Calculated properties

We ran transition-state theory on r2SCAN+rVV10 on the reaction HfCl4 → HfCl4* (between the inhibitors) at a full inhibitor layer of butanal (bound by butanal → C4H7O* + ½ H2; 3.8 per nm²) on Ru(0001) (clean surface) (at a gas pressure of 10 Pa, in a 1.57 nm² simulation cell) (remark: not checked against measurements; from a constrained structure, not a true saddle; the inhibitors move aside, over an unknown barrier; the top may be a constrained point on the way into the layer; with estimated vibrations) and found that its Arrhenius activation energy of the surface reaction starting from the adsorbed state at 250 °C is 0.22 eV, its log10 of the first-order pre-exponential factor for reaction of the adsorbed species in s⁻¹ at 250 °C is 12.1, its log10 of the rate constant from the adsorbed state in s⁻¹ at 250 °C is 9.9, its log10 of the rate constant of the reverse reaction in s⁻¹ at 250 °C is -10.1 and its log10 of the reaction probability at 250 °C is -3.0.
When the reaction Ru(dmbd)(CO)3 → Ru(dmbd)(CO)2* + CO* (Ru(dmbd)(CO)3 = tricarbonyl(2,3-dimethylbutadiene)ruthenium) at a full inhibitor layer of ethanol (bound by EtOH → C2H5O* + ½ H2; 6.7 per nm²) on clean (100)-oriented TiN surface (at a gas pressure of 10 Pa, in a 1.78 nm² simulation cell) is calculated with transition-state theory on optB88-vdW//r2SCAN+rVV10 (remark: not checked against measurements; an unconfirmed saddle; with estimated vibrations), the Arrhenius activation energy of the surface reaction starting from the adsorbed state at 250 °C is 1.91 eV, the log10 of the rate constant from the adsorbed state in s⁻¹ at 250 °C is -6.6, the log10 of the rate constant of the reverse reaction in s⁻¹ at 250 °C is 7.2 and the log10 of forward reaction events per site per second at 250 °C, disregarding the reverse reaction is -16.3.
We ran transition-state theory on r2SCAN+rVV10 on the reaction [C8H17S]* + Mo(CO)6 → [C8H17S]Mo(CO)5* + CO at a full inhibitor layer of 1-octanethiol (bound by OctSH + OH* → C8H17S* + H2O; 4.5 per nm²) on a-Al₂O₃ with a surface OH coverage of 7.2 per nm² (at a gas pressure of 10 Pa, in a 1.11 nm² simulation cell) (remark: not checked against measurements; a higher saddle may lie on the way; an unconfirmed saddle; one patch of a glass that a learned potential made; the slab has a lower form; with estimated vibrations) and found that its Arrhenius activation energy of the surface reaction starting from the adsorbed state at 250 °C is 2.48 eV, its log10 of the first-order pre-exponential factor for reaction of the adsorbed species in s⁻¹ at 250 °C is 12.3, its log10 of the rate constant from the adsorbed state in s⁻¹ at 250 °C is -11.7, its log10 of the rate constant of the reverse reaction in s⁻¹ at 250 °C is 12.6 and its log10 of the reaction probability at 250 °C is -24.9.
When the reaction O-H* + Mo(cht)(CO)3 → O-Mo(CO)3(cht·H)* (Mo(cht)(CO)3 = tricarbonyl(cycloheptatriene)molybdenum) on methylated amorphous SiO₂ with 2.8 × 10¹⁴ Si-CH₃/cm² and 1.4 × 10¹⁴ OH/cm² (SiOCH model) (at a gas pressure of 10 Pa, in a 1.45 nm² simulation cell) is calculated with transition-state theory on rev-vdW-DF2//r2SCAN+rVV10 (remark: this method missed its lab check on sticking probabilities; a lower path may exist; a structure isn't fully relaxed; one patch of a glass that a learned potential made; the slab may have a lower form), the Arrhenius activation energy of the surface reaction starting from the adsorbed state at 250 °C is 0.76 eV, the log10 of the rate constant from the adsorbed state in s⁻¹ at 250 °C is 4.6, the log10 of the rate constant of the reverse reaction in s⁻¹ at 250 °C is 7.5 and the log10 of forward reaction events per site per second at 250 °C, disregarding the reverse reaction is -3.9.
We ran transition-state theory on rev-vdW-DF2//r2SCAN+rVV10 on the reaction IiPr → C9H15N2* + H* (by C-H scission; IiPr = 1,3-diisopropylimidazol-2-ylidene) on W(110) (clean surface) (at a gas pressure of 10 Pa, in a 1.13 nm² simulation cell) (remark: this method missed its lab check on sticking probabilities) and found that its Arrhenius activation energy of the surface reaction starting from the adsorbed state at 250 °C is 0.38 eV, its log10 of the rate constant from the adsorbed state in s⁻¹ at 250 °C is 8.9, its log10 of the rate constant of the reverse reaction in s⁻¹ at 250 °C is 4.7 and its log10 of the reaction probability at 250 °C is 0.0.
We ran transition-state theory on ωB97M-V//r2SCAN+rVV10 on the reaction Ru(tmm)(CO)3 → Ru(tmm)(CO)2* + CO (Ru(tmm)(CO)3 = tricarbonyl(trimethylenemethane)ruthenium) at a full inhibitor layer of (dimethylamino)trimethylsilane (bound by SiMe3(NMe2) + H* → SiC3H9* + C2H7N; 2.0 per nm²), less one molecule per cell, on β-Si₃N₄(0001) with 6.0 × 10¹⁴ cm⁻² OH and 6.0 × 10¹⁴ cm⁻² NH (at a gas pressure of 10 Pa, in a 1.50 nm² simulation cell) (remark: not checked against measurements; an unconfirmed saddle; the slab has a lower form; with estimated vibrations) and found that its Arrhenius activation energy of the surface reaction starting from the adsorbed state at 250 °C is 1.60 eV, its log10 of the rate constant from the adsorbed state in s⁻¹ at 250 °C is -1.9, its log10 of the rate constant of the reverse reaction in s⁻¹ at 250 °C is 7.0 and its log10 of the reaction probability at 250 °C is -13.1.
We ran transition-state theory on optB88-vdW//r2SCAN+rVV10 on the reaction HfCl4 → HfCl3* + Cl* at a full inhibitor layer of (dimethylamino)trimethylsilane (bound by SiMe3(NMe2) + H* → SiC3H9* + C2H7N; 2.5 per nm²) on a-HfO₂ with a surface OH coverage of 6.7 per nm² (at a gas pressure of 10 Pa, in a 1.19 nm² simulation cell) (remark: not checked against measurements; a higher saddle may lie on the way; from a constrained structure, not a true saddle; one patch of a glass that a learned potential made; with estimated vibrations) and found that its Arrhenius activation energy of the surface reaction starting from the adsorbed state at 250 °C is 0.42 eV, its log10 of the rate constant from the adsorbed state in s⁻¹ at 250 °C is 9.4, its log10 of the rate constant of the reverse reaction in s⁻¹ at 250 °C is 9.0 and its log10 of forward reaction events per site per second at 250 °C, disregarding the reverse reaction is 4.1.